First-principles data

1. Nb2Te3 (C2/m): r2SCAN meta-GGA (remark: the magnetic order is undecided) maximum on-site magnetic moment 0.09 Bohr magnetons, μ0M 0.01 T, magnitude of the spin polarization at the Fermi level 2 %, energy of the lowest non-ferromagnetic order relative to the ferromagnetic state 0.0 meV per magnetic atom
2. HgCu7Sr8F32 (Immm): r2SCAN+U (remark: the magnetic order is undecided) maximum on-site magnetic moment 0.80 Bohr magnetons, μ0M 0.02 T, energy of the lowest non-ferromagnetic order relative to the ferromagnetic state 0.0 meV per magnetic atom
3. Fe6ZrGe4 (R-3m): r2SCAN meta-GGA maximum on-site magnetic moment 2.72 Bohr magnetons, μ0M 0.00 T, magnitude of the spin polarization at the Fermi level 0.00 %, energy of the lowest non-ferromagnetic order relative to the ferromagnetic state -14 meV per magnetic atom
4. Sr24Ca7MnO32 (R3m): PBE0 (remark: the magnetic order is undecided) maximum on-site magnetic moment 4.06 Bohr magnetons, μ0M 0.06 T
5. RuCo8Ge8Te7 (P1): r2SCANh maximum on-site magnetic moment 1.48 Bohr magnetons, μ0M 0.00 T
6. MnCu2Te3 (Pmmn): r2SCAN+rVV10 maximum on-site magnetic moment 3.81 Bohr magnetons, μ0M 0.28 T, magnitude of the spin polarization at the Fermi level 61 %, energy of the lowest non-ferromagnetic order relative to the ferromagnetic state 44 meV per magnetic atom
7. SnRhTi (F-43m): r2SCAN meta-GGA maximum on-site magnetic moment 0.66 Bohr magnetons, μ0M 0.20 T, magnitude of the spin polarization at the Fermi level 84 %, energy of the lowest non-ferromagnetic order relative to the ferromagnetic state 32 meV per magnetic atom
8. CoMoGe (Pnma): r2SCAN meta-GGA maximum on-site magnetic moment 0.72 Bohr magnetons, μ0M 0.29 T, magnitude of the spin polarization at the Fermi level 36 %, energy of the lowest non-ferromagnetic order relative to the ferromagnetic state 13 meV per magnetic atom